A Tb atom occupying an Ag lattice site in ordered AgInTe1.5S0.5 (#5) was studied in r2SCAN+rVV10 with HSE06 band edges (remark: further charges may be stable; 4f levels left out), where its transition level above valence band (+2/+1) equals 1.02 eV, its transition level below conduction band (+2/+1) equals 0.04 eV, its transition level above valence band (+1/0) equals 1.05 eV and its transition level below conduction band (+1/0) equals 0.01 eV.
Within r2SCAN+rVV10, KRe2O4F7 (#13) is found to have a nearest neighbours (Re–O) of 1.67 Å, a nearest neighbours (Re–F) of 1.86 Å and a nearest neighbours (K–F) of 2.72 Å.
A N atom occupying an O lattice site in Sb2S6O21 (#2) (Wyckoff 2i, at 0.38 0.09 0.09 in direct coordinates) was studied in r2SCAN+rVV10 with HSE06 band edges, where its transition level above valence band (+1/0) equals 0.56 eV, its transition level below conduction band (+1/0) equals 5.41 eV, its transition level above valence band (0/-1) equals 1.40 eV and its transition level below conduction band (0/-1) equals 4.57 eV.
Within r2SCAN, a (110)-oriented surface of type-II clathrate Ge (outermost layer 2 Ge, subsurface 3 Ge, from the bulk band edges) is found to have an ionization energy of 5.32 eV. Experiment gives Ge (phase not stated) an ionisation energy of 4.8 eV (photothreshold).
Ga on Zr's site next to Hf on Zr's site in monoclinic ZrO2 (P21/c) was studied in HSE06 (remark: shallow levels aren't counted), where its lowest stable charge equals -1 e.
Within r2SCAN, a random alloy of Zn0.75Cu0.25O (#186) is found to have a volume of 11.7 Å³/atom.
A (001)-oriented surface of BaPt2Sn2 (#11) (outermost layer half a plane of Ba, subsurface Pt) was studied in r2SCAN, where its work function equals 1.94 eV.
Within HSE06, Nb on Zr's site in orthorhombic CaZrO3 (Pnma) is found to have an emission width at 300 K (hole capture at charge 0) of 0.72 eV.